First-principles data

formula  symmetry  case  method  calculated band gap [eV]  observed
hexagonal HLaS  P-6m2  at p = 3 GPa  evGW0@r2SCAN  3.66  -
monoclinic HfO5SeZr  Pm  uniaxial [010] strain of -0.5%  HSE06+D3  1.93  -
HfAl2F8  C2/m  +1% biaxial strain in the (010) plane  HSE06 hybrid DFT  3.97  -
tetragonal CuIn2SbSe2  I-4m2  at the lattice parameters of CuIn2AsSe2  DFT (PBEsol)  0.00  -
tetragonal Ti3Fe4Sn intermetallic  P4/mmm  -  HSE06 hybrid DFT  0.00  -
C6H6Se6  P21/c  on the lattice of C6H6S6  r2SCANh  2.47  -
In6Al3GaP10  Pm  -4.5% biaxial strain in the (100) plane  r2SCANh  1.57  -
Al3SiCP2N  Pm  Pm order with 62% unlike pairs  TASK  1.20  -
rhombohedral Mn5CoNi intermetallic  R3m  -  DFT (PBEsol)  0.00  -
orthorhombic silver indium hydride (Ag2InH5)  Cmcm  -  SOGGA  0.00  -
orthorhombic cesium tetrafluoromanganate(II)  Fmmm  -  HSE06 hybrid DFT  5.25  -
A15 V3Sn  Pm-3n  -3.6% uniaxial strain along [111], other dimensions held  HSE06 hybrid DFT  0.00  unstrained V3Sn (A15, Pm-3n): band gap 0 eV (a metal, no gap)
monoclinic lead ruthenium oxide (PbRuO3)  P21/m  at p = 8 GPa  r2SCAN+D3(BJ)  0.27  -
tetragonal zirconium titanium nickel silicide (ZrTiNi2Si2)  P-4m2  at the lattice parameters of ZrTiPt2Si2  N12  0.45  -
monoclinic O8S2Sn  C2/m  at p = 1 GPa  DD-RSH-CAM  7.32  -
GeTi4C4Sn  I-4  -  MGGAC  0.77  -